{"formula": "Pb2GaNbO6", "sg": "P4/mmm", "xc": "GGA-PBE", "remark": "doubtful", "electron effective mass [m_0]": 0.44}
{"formula": "InGa2Sb2As", "sg": "P3m1", "case": "pressurized to 6 GPa", "xc": "r²SCAN", "electron effective mass [m_0]": 0.06}